When Lu_Hf in ferroelectric orthorhombic HfO2 (charge +1, spin 1, about C1 symmetry, nucleus: Hf with 7 O at 2.02 to 2.18 Å, 3.13 Å from the atom with the most spin) is calculated with DD-PBE0 on HSE06 geometries (remark: a lower, rearranged state exists; the electron may be partly the host's own; the isotropic part lacks core polarization), the A_iso(¹⁷⁷Hf) is -13.7 MHz and the dipolar ¹⁷⁷Hf hyperfine coupling constant T (A∥ = a_iso + 2T) is 0.38 MHz.